DFT results

DFT-HSE06 run on zinc-blende SiGe (F-43m), vacancy of Ge, an ordered alloy, charge -3, spin 1/2, about C2v symmetry, nucleus: Ge with 4 Si at 2.41 to 2.46 Å, 4.35 Å from the atom with the most spin, mean of 4 alike (remark: a lower, rearranged state exists; the state is in doubt; the isotropic part lacks core polarization) finished: ⁷³Ge principal hyperfine coupling constant of smallest magnitude = -5.54 MHz, principal HFCC A(⁷³Ge), intermediate in magnitude = -5.57 MHz, principal ⁷³Ge HFCC of greatest magnitude = -7.95 MHz